compound & symmetry & system & theory & remark & result \\
\hline
tantalum carbide & P6$_{3}$mc & - & LAK & - & density of states within about 0.4 eV of the Fermi level 0.329 states/eV per atom \\
Mo3CrN4 & P-6m2 & neutral Mo vacancy (site 1 of 2), 32-atom cell & GGA-PBEsol & - & density of states within about 0.4 eV of the Fermi level 0.506 states/eV per atom \\
Hf$_{2}$Mn & Fd-3m & - & DFT-LDA & - & density of states within about 0.4 eV of the Fermi level 0.929 states/eV per atom \\
Td-tungsten ditelluride & - & - & r²SCAN+D3(BJ) & - & density of states within about 0.4 eV of the Fermi level 0.224 states/eV per atom \\
LaFeSi & P4/nmm & - & GGA-PBE & - & density of states within about 0.4 eV of the Fermi level 0.856 states/eV per atom \\
WMoCuAl$_{5}$ & P4/mmm & - & r²SCAN & - & density of states within about 0.4 eV of the Fermi level 0.129 states/eV per atom \\
Zr$_{2}$As$_{3}$P & Pm & neutral vacant P site (VP) (7-fold site), supercell of 24 atoms & GGA-PBE & - & density of states within about 0.4 eV of the Fermi level 0.317 states/eV per atom \\
ThCr2Si2-type YIr$_{2}$Si$_{2}$ & - & neutral N interstitial (N$_\text{i}$), supercell of 25 atoms & DFT-LDA & - & density of states within about 0.4 eV of the Fermi level 0.267 states/eV per atom \\
In$_{3}$AsSb$_{2}$ & P3m1 & Se substituting for As (SeAs), 1 out of 4 & GGA-PBEsol & - & density of states within about 0.4 eV of the Fermi level 0.119 states/eV per atom \\
lithium iron nitride & C2/c & neutral Li-on-Fe antisite (LiFe), supercell of 24 atoms & vdW-DF-cx & - & density of states within about 0.4 eV of the Fermi level 0.339 states/eV per atom; spin polarisation near the Fermi level 12.94 %; net spin moment of the cell 5.708 μB; largest spin moment on one atom 1.678 μB \\
WTaSe3Te & P3m1 & neutral Te vacancy, 24-atom cell & PBE+D3(BJ) & - & density of states within about 0.4 eV of the Fermi level 0.370 states/eV per atom \\
Zr3Ti5N4 & Amm2 & - & GGA-PBEsol & - & density of states within about 0.4 eV of the Fermi level 0.535 states/eV per atom \\
CoFe & C2/m & neutral vacant Fe site (VFe) (next to 4 Co and 4 Fe), supercell of 24 atoms & GGA-PBE & - & density of states within about 0.4 eV of the Fermi level 0.821 states/eV per atom; spin polarisation near the Fermi level -55.79 %; net spin moment of the cell 49.93 μB; largest spin moment on one atom 2.763 μB \\
TaCuS$_{2}$ & P6$_{3}$mc & Hf substituting for Ta (HfTa), 1 out of 8 & revPBE & - & density of states within about 0.4 eV of the Fermi level 0.095 states/eV per atom \\
NbW$_{2}$MoSe$_{8}$ & P-6m2 & Br substituting for Se (BrSe) (site 3 of 4), 1 out of 24 & rev-vdW-DF2 & - & density of states within about 0.4 eV of the Fermi level 0.281 states/eV per atom \\
TaWSe$_{4}$ & - & neutral vacant Se site (VSe) (next to 1 Ta and 2 W) in a sheet, supercell of 36 atoms & vdW-DF & - & density of states within about 0.4 eV of the Fermi level 0.461 states/eV per atom \\
Pd$_{3}$Ga$_{7}$ & Im-3m & neutral vacant Ga site (VGa) (4-fold site), supercell of 40 atoms & r²SCAN & - & density of states within about 0.4 eV of the Fermi level 0.284 states/eV per atom \\
Mg$_{2}$Sc & P6$_{3}$/mmc & neutral vacant Sc site (VSc), supercell of 24 atoms & LAK & - & density of states within about 0.4 eV of the Fermi level 0.910 states/eV per atom \\
Fe4Pt2NiPdB4 & Amm2 & - & GGA-PBE & - & density of states within about 0.4 eV of the Fermi level 0.688 states/eV per atom; spin polarisation near the Fermi level -33.97 % \\
TiNbC$_{2}$ & P4/mmm & - & revPBE & - & density of states within about 0.4 eV of the Fermi level 0.313 states/eV per atom \\
ZnCuAl$_{4}$O$_{8}$ & F-43m & - & r²SCAN & doubtful & density of states within about 0.4 eV of the Fermi level 0.220 states/eV per atom; spin polarisation near the Fermi level -98.32 % \\
Co$_{2}$Ni$_{2}$HfZrSi$_{4}$ & C222 & - & SCAN & - & density of states within about 0.4 eV of the Fermi level 0.401 states/eV per atom; spin polarisation near the Fermi level 6.24 %; largest spin moment on one atom 0.952 μB \\
WMoAl$_{10}$ & P312 & Zn substituting for Al (ZnAl) (site 4 of 5), 1 out of 40 & GGA-PBEsol & - & density of states within about 0.4 eV of the Fermi level 0.194 states/eV per atom \\
PtCo3Al4 & P4/mmm & - & GGA-PBE & - & density of states within about 0.4 eV of the Fermi level 0.433 states/eV per atom \\
TiTaAl$_{6}$ & Cmmm & neutral vacant Ti site (VTi), supercell of 32 atoms & r²SCAN & - & density of states within about 0.4 eV of the Fermi level 0.271 states/eV per atom \\
theta-CuGa$_{2}$ & - & neutral vacant Cu site (VCu), supercell of 24 atoms & DFT-LDA & - & density of states within about 0.4 eV of the Fermi level 0.294 states/eV per atom \\
Si$_{7}$C & P-1 & - & optB88-vdW & - & density of states within about 0.4 eV of the Fermi level 0.073 states/eV per atom \\
Zn5Ga & P-6m2 & Al substituting for Zn (site 2 of 3), 20% Al & TPSS & - & density of states within about 0.4 eV of the Fermi level 0.306 states/eV per atom \\
sudburyite (palladium antimonide) & P6$_{3}$/mmc & Sn substituting for Sb (SnSb), 1 out of 16 & DFT-LDA & - & density of states within about 0.4 eV of the Fermi level 0.426 states/eV per atom \\
nickel(II) sulfide & P-3m1 & neutral vacant S site (VS), supercell of 36 atoms & DFT-LDA & - & density of states within about 0.4 eV of the Fermi level 0.748 states/eV per atom \\
TiNbSi$_{4}$ & Amm2 & Ge substituting for Si (GeSi) (site 4 of 4), doped with 5% germanium & GGA-PBEsol & - & density of states within about 0.4 eV of the Fermi level 0.404 states/eV per atom \\
Ti2HfCN2 & P3m1 & neutral B interstitial, 24-atom cell & DFT-LDA & - & density of states within about 0.4 eV of the Fermi level 0.301 states/eV per atom \\